DFT results

At the HSE level, V_In in AgInSeS (space group #9) (remark: further charges may be stable) shows a transition level above valence band (+2/+1) of 0.23 eV, a transition level below conduction band (+2/+1) of 0.99 eV, a transition level above valence band (+1/0) of 0.38 eV, a transition level below conduction band (+1/0) of 0.84 eV, a transition level above valence band (0/-1) of 0.46 eV and a transition level below conduction band (0/-1) of 0.76 eV. According to HSE, a random alloy of Zn0.25Mg0.75TiO3 (space group R-3) has a calculated band gap with spin-orbit coupling of 5.05 eV. According to r²SCAN, the hexagonal AgNiO2(10-10) surface (space group #194) (top layer AgO2, then 2 Ni) has a tensile surface stress averaged over directions of 3.4 N/m. According to r²SCAN, A15 V3As (space group #223) has a calculated band gap of 0.00 eV. Measurements on it find a band gap of 0 eV (A15, a metal, no gap).